Simulation summary

DFT-r2SCAN gives tetragonal FeCuSr4Ge2O12 (P4/mmm, tetragonal) a volume of 11.1 Å³/atom.
r²SCANh gives rhombohedral Al7Zn7CuGeP8S8 (R3m, rhombohedral) a volume of 19.8 Å³/atom.
r²SCAN+rVV10 predicts that HfGaSb (P4/nmm) has a volume of 21.0 Å³/atom.
DFT-r2SCAN predicts that rhombohedral Ta4InSe8 (R3m, rhombohedral) has a volume of 22.8 Å³/atom.
DFT-r2SCAN predicts that tetragonal Ru3Zr10N6 (I4/mmm, tetragonal) has a volume of 14.3 Å³/atom.
r²SCAN+U predicts that trigonal V4TiMnO14 (P-3, trigonal) has a volume of 15.9 Å³/atom.
DFT-r2SCAN predicts that cubic ordered Ga0.5Al0.5F3 (Fm-3m, cubic) has a volume of 12.4 Å³/atom.
r²SCAN+rVV10 gives NaBa7MnMo7O32 (P-4) a volume of 16.1 Å³/atom.
DFT-r2SCAN gives CuInHfS3 (Cmcm) a volume of 21.0 Å³/atom.
rev-vdW-DF2 predicts that monoclinic Cu3Ga7Al4N4H12Te2Se16 (C2, monoclinic) has a volume of 18.8 Å³/atom.
DFT-r2SCAN predicts that cubic BiNb6Te (Pm-3, cubic) has a volume of 18.7 Å³/atom.
DFT-r2SCAN gives tetragonal HfMgN2 (I41/amd, tetragonal) a volume of 11.1 Å³/atom.